Compound  Space group  System  Method  Remark  Result
TiTa$_{2}$W$_{2}$B$_{4}$C$_{3}$  P$\bar{6}$m2, no. 187  (10$\bar{1}$5) face  PBEsol  -  surface formation energy 3.66 J/m2
HgMnS$_{2}$  R3m, no. 160  -  HSE06  -  theoretical smallest direct gap 1.63 eV
RaZrO$_{3}$  Pm$\bar{3}$m, no. 221  -  AFQMC on cohesion (with the RPA's size correction)  -  AFQMC cohesive energy 6.73 eV per atom; correlation fraction of the cohesive energy (E$_{coh}$^corr/E$_{coh}$) 34 %
K$_{2}$I$_{3}$Cl  R$\bar{3}$m, no. 166  -  G0W0@HSE06  -  smallest direct quasiparticle gap from G0W0 on top of HSE06 4.16 eV; smallest vertical gap relative to the band gap E$_{g}$, both from HSE06-based G₀W₀ 0.00 eV
AgCu$_{2}$PO$_{4}$  P2/c, no. 13  -  r²SCAN+rVV10  -  magnetic moment 0.00 μ_B/atom
MnNi$_{2}$  I4/mmm, no. 139  compare: mixture  RPBE  -  electronic band gap from the Hammer–Hansen–Nørskov (RPBE) functional 0.00 eV
SnGe  C2/m  (100) surface  r2SCAN  -  surface formation energy 0.80 J/m2
CuW$_{2}$O$_{6}$  Pmma, no. 51  -  r2SCAN  -  E$_{f}$ -2.01 eV per atom
Nb6Mn6BeSi3BP  P3  -  r2SCAN  -  magnetic moment 0.00 μ_B/atom
LiMgSc5V2N8  P3m1  -  r2SCAN  -  calculated density 4.38 g/cc; signed distance to the hull of all other phases (positive above) 85 meV per atom; E$_{coh}$ 5.85 eV per atom; density of states at the Fermi level 0.14 per eV per atom
CdFe$_{2}$HfO$_{6}$  Pbcm, no. 57  -  r²SCAN+U  -  max. atomic moment 3.92 μB; magnetization 0.00 T; FM stabilisation energy against the most favourable competing order -190.4 meV per magnetic atom
K$_{4}$AgCuSiF$_{12}$  Immm, no. 71  -  r²SCAN+U+rVV10  not an altermagnet  current spin polarization along the optimal direction 0.00 %; max. AM spin splitting 0.00 eV; mean altermagnetic spin-splitting energy ⟨ΔE⟩ 0.000 eV